HSE06 predicts that substitutional Hf on the Al site complexed with substitutional Hf on the Al site in wurtzite AlN (charge -1, spin 1/2, about Cs symmetry, nucleus: Al with 4 N at 1.86 to 1.90 Å, 3.3 Å from the atom with the most spin, mean of 2 alike) (remark: the isotropic part lacks core polarization) has an a_iso(²⁷Al) of 17.1 MHz and a ²⁷Al anisotropic hyperfine constant b (A∥ = a + 2b) of 1.30 MHz.
PBEsol on HSE06 geometries predicts that substitutional Mg on the Al site complexed with substitutional Y on the Al site in α-Al₂O₃ (charge +2, spin 3/2, about C1 symmetry, nucleus: Al with 6 O at 1.83 to 2.00 Å, 1.89 Å from the atom with the most spin) (remark: the isotropic part lacks core polarization) has an a_iso(²⁷Al) of -6.01 MHz and a ²⁷Al anisotropic hyperfine constant b (A∥ = a + 2b) of 0.21 MHz.